Task: estimate the r2SCAN result for Li8TcO6 (space group R-3).
Answer: mean net atomic charge of Li from Bader analysis 0.88 e, mean net atomic charge of Tc from Bader analysis 2.00 e and mean net atomic charge of O from Bader analysis -1.50 e

Task: estimate the r2SCAN result for MoCr5Ge2 (space group P-4m2).
Answer: mean net atomic charge of Mo from Bader analysis -0.02 e, mean net atomic charge of Cr from Bader analysis 0.35 e and mean net atomic charge of Ge from Bader analysis -0.87 e